With r2SCAN on HSE06 geometries, we obtain for a sodium interstitial (Na_i) in low quartz (silica) (charge 0, spin 1/2, about C1 symmetry, nucleus: O with 2 Si at 1.59 to 1.69 Å, 1.69 Å from the atom with the most spin) (remark: this charge is never the stable one) a quadrupole coupling eQVzz/h of ¹⁷O of -4.07 MHz and a net spin on the atom (in its Voronoi cell) of 0.116 electrons.
Calculations on substitutional phosphorus on the oxygen site (P_O) in IGZO (P2/m, #10) (Ga and Zn ordered in rows, charge 0, spin 1/2, on the O site with 2 Ga and 2 Zn at a mean 2.03 Å, about Cs symmetry, nucleus: O with 1 Zn at 1.97 Å and 3 In at 2.15 to 2.17 Å, 3.03 Å from the atom with the most spin) with r2SCAN on HSE06 geometries (remark: this charge is never the stable one) yield a quadrupole coupling eQVzz/h of ¹⁷O of 1.16 MHz and a net spin on the atom (in its Voronoi cell) of 0.050 electrons.
Calculations on a vacancy of Al in theta-Al2O3 (C2/m) (charge +1, spin 1, on the Al site with 4 O at a mean 1.77 Å, about C1 symmetry, nucleus: O with 1 O at 1.32 Å and 1 Al at 2.07 Å, 6.5 Å from the atom with the most spin) with r2SCAN on HSE06 geometries (remark: the state is in doubt) yield a quadrupole coupling eQVzz/h of ¹⁷O of 16.1 MHz and a net spin on the atom (in its Voronoi cell) of 0.553 electrons.
Calculations on a hydrogen interstitial (H_i) in monoclinic hafnium oxide (P21/c, #14) (charge 0, spin 1/2, about C1 symmetry, nucleus: O with 3 Hf at 2.04 to 2.14 Å and 1 H at 2.20 Å, 2.2 Å from the atom with the most spin) with HSE06 (remark: this charge is never the stable one; the sign means little, as η is near 1) yield a quadrupole coupling eQVzz/h of ¹⁷O of -0.68 MHz and a field-gradient asymmetry η of 0.99.